According to RPBE, interstitial B at the coincidence interface of Si-terminated CoSi2(111) with N-terminated wurtzite AlN(000-1) (1 solute per 1.10 nm², 9:13 surface unit cell match, twist angle 13.9°, AlN strain 0.7% and 0.7%) (remark: not checked against measurements; an idealized interface, with no sites tried inside the AlN; it's nearly two separate defects in one place; may depend strongly on the coverage) has a segregation energy from its most stable form, which pushes one Co off its site into an interstice, in bulk CoSi2 (negative if bound) (most stable site) of -1.21 eV.